First-principles data

At the r²SCAN level, a Zn atom (bonded to 4 O; 3.88 Å from the defect) at an O vacancy (charge +2; the missing O was bonded to 4 Zn; nearest metals Zn at 2.3 Å, Zn at 2.4 Å, Zn at 2.6 Å, Zn at 3.3 Å and Zn at 3.4 Å) in a-Ga-Zn-O (cation ratio Ga:Zn = 1:5) (remark: not checked against measurements; a learned potential made the glass; without the cell's charged background, about 0.2 eV higher per unit of positive charge; with the core hole its sign may differ) shows an initial-state Zn 1s core-level binding energy shift relative to the Zn average in the defect-free film of 0.26 eV and an initial-state ΔBE(Zn 1s) vs. the same atom without the defect of 0.14 eV.